{"compound": "NiFe₃Mn", "space_group": "R3m, rhombohedral", "method": "PET-OMat-S (machine-learned potential)", "atomic volume [Å3/atom]": 10.6}
{"compound": "MgBaO₂", "space_group": "P4/nmm, tetragonal", "method": "r2SCAN+D4", "atomic volume [Å3/atom]": 15.0}
{"compound": "Ni₃CuIr₄", "space_group": "Fmm2, orthorhombic", "method": "r2SCAN", "atomic volume [Å3/atom]": 12.7}
{"compound": "Ta₄Se₇S", "space_group": "Pm, monoclinic", "method": "r2SCAN+D3(BJ)", "atomic volume [Å3/atom]": 21.6}
{"compound": "Ca₄PbBa₃Te₈", "space_group": "I4/mmm, tetragonal", "method": "HSE06", "atomic volume [Å3/atom]": 37.3}
{"compound": "Hg₃Cd₂STe₄", "space_group": "Cm, monoclinic", "method": "Stillinger-Weber (force field)", "atomic volume [Å3/atom]": 31.8}
{"compound": "HgZnS2", "space_group": "I-42d", "method": "PET-OMAD-S (machine-learned potential)", "atomic volume [Å3/atom]": 22.0}
{"compound": "Co3NiCu6", "space_group": "C2", "method": "SevenNet-0 (machine-learned potential)", "atomic volume [Å3/atom]": 11.3}
{"compound": "Sc₄Y₂AsS₅", "space_group": "P1, triclinic", "method": "HSE06", "atomic volume [Å3/atom]": 19.2}
{"compound": "IrSc₆As₂", "space_group": "P6̄2m, hexagonal", "method": "r2SCAN", "atomic volume [Å3/atom]": 20.2}
{"compound": "BiIn₄Sb₃S₈", "space_group": "R3̄m, rhombohedral", "method": "r2SCAN", "atomic volume [Å3/atom]": 25.1}
{"compound": "CoZn₂MgF₈", "space_group": "P1̄, triclinic", "method": "PBEsol", "atomic volume [Å3/atom]": 11.4}
{"compound": "BaCaAs2", "space_group": "P-6m2", "method": "PET-OMat-S+D3(BJ) (machine-learned potential)", "atomic volume [Å3/atom]": 30.8}
{"compound": "LiAgMoO4", "space_group": "I-4", "method": "r2SCAN", "atomic volume [Å3/atom]": 15.7}
{"compound": "Ir₃Nb₂Mg", "space_group": "P4/mmm, tetragonal", "method": "PET-OMat-S (machine-learned potential)", "atomic volume [Å3/atom]": 16.0}
{"compound": "AlFe₄Hf₅", "space_group": "P4/mmm, tetragonal", "method": "PET-OMat-S (machine-learned potential)", "atomic volume [Å3/atom]": 16.1}